| compound | symmetry | case | method | remark | substitutional energy [eV] |
|---|---|---|---|---|---|
| AlCoMn2 | No. 216 | Si-on-Co substitution (Si_Co), 1-in-8 replacement | r2SCAN+rVV10 | doubtful | 1.03 |
| PtLaMg | No. 129 | Ag-on-Mg substitution (Ag_Mg), 1-in-8 replacement | PET-OMat-S (machine-learned potential) | - | -0.05 |
| ZrTi2N3 | P-3m1 | Pb substituting for Zr, 1 in 8 | r2SCAN meta-GGA | - | 7.74 |
| Mo3W2Ta | No. 123 | Sn-on-Ta substitution (Sn_Ta), 1-in-4 replacement | r2SCAN+SOC | doubtful: it includes the strain energy of another functional's geometry | 1.32 |
| stannite-type CdCu2SiTe4 | - | Pd-on-Cu substitution (Pd_Cu), 1-in-8 replacement | HSE06 hybrid DFT | doubtful: it includes the strain energy of another functional's geometry | 0.56 |
| Ti3ZrHf2N6 | No. 156 | vanadium-on-Hf substitution (site 2 of 2), 1-in-8 replacement | optPBE-vdW | doubtful: it includes the strain energy of another functional's geometry | 1.52 |
| Cd2HgSSe2 | P3m1 | Te substituting for Se (next to 1 Cd and 3 Hg), 1 in 8 | DFT (PBEsol) | - | 0.34 |
| AlPd2ScSr | No. 119 | Sn-on-Al substitution (Sn_Al), 1-in-5 replacement | r2SCAN meta-GGA | - | -0.14 |
| SnGeSi6 | P3m1 | As substituting for Ge, 1 in 4 | PET-MAD-S 1.6 (machine-learned potential) | - | 0.17 |
| AlPdMgBa | No. 160 | Pb-on-Al substitution (Pb_Al), 1-in-8 replacement | MS-PBEl | doubtful: it includes the strain energy of another functional's geometry | -0.12 |
| Cd4SSe3 | No. 156 | Ga-on-Cd substitution (Ga_Cd) (site 3 of 8), 1-in-24 replacement | r2SCAN meta-GGA | - | 1.07 |
| chalcopyrite copper aluminum diselenide | - | In-on-Al substitution (In_Al), 1-in-8 replacement | r2SCAN+D3(BJ)+SOC | - | 0.89 |
| Cd4HgO5 | C2/m | Cl substituting for O (next to 6 Cd), 1 in 15 | DFT (PBEsol) | - | 0.90 |
| VHf6As2 | No. 157 | Nb-on-Hf substitution (Nb_Hf) (12-fold site), 1-in-18 replacement | optB88-vdW | doubtful: it includes the strain energy of another functional's geometry | 0.02 |
| cinnabar-type cadmium telluride | - | vanadium-on-Cd substitution, 1-in-12 replacement | r2SCAN+D3(BJ) | - | 0.46 |
| YZrSb | I4/mmm | Pb substituting for Sb, 1 in 10 | HSE06 hybrid DFT | doubtful: it includes the strain energy of another functional's geometry | 1.40 |
| SnAg2MgSe4 | No. 121 | Pb-on-Ag substitution (Pb_Ag), 1-in-10 replacement | r2SCAN meta-GGA | - | 0.53 |
| HfTaS2Se2 | P3m1 | P substituting for S (next to 3 Hf), 1 in 8 | r2SCAN+D3(BJ) | - | 2.40 |
| BiMgO3 | No. 146 | Na-on-Mg substitution (Na_Mg) (site 2 of 2), 1-in-8 replacement | DFT (PBEsol) | - | 3.24 |
| TaLaBa2O6 | No. 148 | N-on-O substitution (N_O), 1-in-18 replacement | SevenNet-l3i5 (machine-learned potential) | - | 5.01 |
| SnTi3 | No. 221 | Cr-on-Sn substitution (Cr_Sn), 1-in-8 replacement | r2SCAN meta-GGA | - | 1.96 |
| HZn2BO4 | P21 | Fe substituting for Zn (site 2 of 2), 1 in 8 | r2SCAN+rVV10 | doubtful: it relaxed to a cell whose proportions differ from the given one's by over 8% | 1.05 |
| IrCr | No. 187 | Rh-on-Ir substitution (Rh_Ir), 1-in-18 replacement | r2SCAN+rVV10 | - | 0.25 |
| niobium (Nb) | - | substitutional Zn dopant (Zn_Nb), 1-in-32 replacement | DFT (PBEsol) | - | 0.05 |